Calculated properties

## ZrHf2CN2 in P6_3/mmc, (10-10) facet
DFT-r2SCAN results
adsorption energy of CO by r2SCAN: -1.62 eV

## In4GeTe4 in I-4
r²SCAN+rVV10 results
bulk modulus: 31 GPa

## TcMo7Ge8Si8 in I4mm
DFT-r2SCAN results
formation energy: -0.3 eV/atom

## La2SnS5 (lanthanum tin sulfide) in Pbam
DFT-HSE06 results
theoretical least direct gap: 0.73 eV

## Mg2BaAsN in Cmcm, (112) facet
DFT-r2SCAN results
remark: on (112), N next to Mg, H to N
energy of NH3's fragments side by side in r2SCAN: -3.14 eV

## Mo2GaC MAX phase in P63/mmc
DFT-r2SCAN results
formation energy: -0.1 eV/atom

## Mg32Pt17 intermetallic in P-4m2, neutral platinum vacancy (V_Pt), Pt-rich
DFT-r2SCAN results
formation energy: 0.4 eV

## BaCu2CdO4 (barium copper cadmium oxide) in I-42m
DFT-PBEsol results
formation energy: -1.2 eV/atom